First-principles data

* YPd2Au8 in C2/m, monoclinic, (100)-oriented surface, 14.4 Å slab: r²SCAN WF 4.71 eV
* TaW2Mo in Imm2, (010) surface, 9.0 Å film: optB86b-vdW WF 4.87 eV
* Zr4CoPd in P4/mcc, (110) surface, 9.1 Å film: r²SCAN+rVV10 WF 3.36 eV
* Nb2Al3 in C2/m, monoclinic, (100)-oriented surface, 6.9 Å slab: LDA WF 4.01 eV
* CaRhZn in Pnma, orthorhombic, (010)-oriented surface, 8.7 Å slab: r²SCAN+SOC WF 3.39 eV
* SrIr4In6 in I-42m, (001) surface, 15.0 Å film: PBEsol WF 4.20 eV
* TaPtZn2 in P4mm, tetragonal, (110)-oriented surface, 8.0 Å slab: HSE06 WF 4.49 eV
* NaCl-type neptunium monoselenide, (110)-oriented surface, 6.0 Å slab: HSE06 WF 2.84 eV
* Ta3W3Mo2 in Immm, (010) surface, 11.3 Å film: HSE06 WF 4.91 eV
* HfMnAu4 in P4/mmm, (101) surface, 9.6 Å film: BLYP WF 4.10 eV
* ScV2 in I4/mmm, (110) surface, 4.5 Å film: r²SCAN WF 2.82 eV
* ScIrCoGa in F-43m, cubic, (110)-oriented surface, 12.9 Å slab: PBEsol WF 4.29 eV
* Nb4N5 in I4/m, (100) surface, 10.2 Å film: HISS+SOC WF 2.96 eV
* Co2AgCu in R3m, (11-20) surface, 5.2 Å film: HSE06 (remark: doubtful: the cells may be in different spin or electronic states, so their differences needn't come from the stated change) WF 4.20 eV
* Sc4SbBi3 in P2/c, (010) surface, 8.3 Å film: r²SCAN+SOC WF 4.01 eV
* Ir8Co in I4/mmm, tetragonal, (100)-oriented surface, 4.0 Å slab: HSE06 WF 4.79 eV
* HfTa2Mn3 in P4/mmm, tetragonal, (110)-oriented surface, 8.6 Å slab: r²SCAN+rVV10 WF 4.70 eV
* Ni2AgSi in P4/mmm, tetragonal, (110)-oriented surface, 9.7 Å slab: r²SCAN WF 4.60 eV
* ordered W0.5Mo0.5Se0.5Te1.5, neutral v_W defect in a sheet, 36-atom simulation cell: PBEsol (remark: doubtful) WF 4.69 eV
* SrOs2O6 in P-31m, (10-11) surface, 13.6 Å film: PBEsol WF 4.12 eV
* FeCo3Pd2 in P-3m1, trigonal, (10-10)-oriented surface, 9.1 Å slab: r²SCAN WF 4.64 eV
* Mo5Ir4Rh in P4/mmm, (110) surface, 3.9 Å film: HSE06 WF 4.52 eV
* Au2SnSb in R3m, rhombohedral, (11-20)-oriented surface, 4.1 Å slab: PBEsol WF 4.56 eV
* CoPtNi2Al4 in P4mm, tetragonal, (110)-oriented surface, 4.1 Å slab: PBEsol+SOC WF 4.85 eV
* CaPd2In7 in I4/mmm, tetragonal, (100)-oriented surface, 4.6 Å slab: r²SCAN WF 3.92 eV
* Sc2HfIn3 in P4/mmm, tetragonal, (110)-oriented surface, 8.9 Å slab: r²SCAN WF 3.79 eV
* tantalum (Ta) in Im-3m, cubic, (311)-oriented surface, 6.4 Å slab: LDA WF 4.17 eV [observed: Ta (Im-3m): work function 4.07 eV (thermionic emission)]
* Ta3Mo4 in R-3m, rhombohedral, (0001)-oriented surface, 6.5 Å slab: SCAN+rVV10 WF 3.85 eV
* Sc2Cu2Sn in Cmmm, orthorhombic, (110)-oriented surface, 3.9 Å slab: HSE06 WF 3.40 eV
* NbW in Fd-3m, (111) surface, 11.1 Å film: HSE06 WF 3.51 eV
* scandium digermanide (ScGe2) in Cmcm, orthorhombic, (001)-oriented surface, 3.8 Å slab: PBEsol WF 3.84 eV
* Sc5PS4 in Immm, (010) surface, 10.3 Å film: HSE06 WF 2.62 eV